rev-vdW-DF2 gives subsurface interstitial B under the Co/Si-terminated CoSi2(110) surface (1.2 B atoms/nm², most stable site up to 2.15 Å deep) (remark: a host atom moved far off its site) a signed vertical distance of B above the clean slab's top atoms of -0.61 Å, a B–Co NN distance of 1.99 Å, a B–Si NN distance of 2.04 Å and a QTAIM charge of B of -0.58 e.